Calculated properties

According to r2SCAN meta-GGA, a rhenium-vacancy complex in hcp ruthenium (P6$_3$/mmc, #194) (at the energy minimum of the migration path) (remark: a rival form or path lies close; the same calculation in PBEsol missed its lab check) has a minimum principal component of the elastic dipole tensor (positive = expansive) of -6.6 eV, an intermediate eigenvalue of the elastic dipole tensor (positive for lattice expansion) of -6.3 eV and a maximum eigenvalue of the elastic dipole tensor P$_{ij}$ (positive = expansive) of -5.8 eV.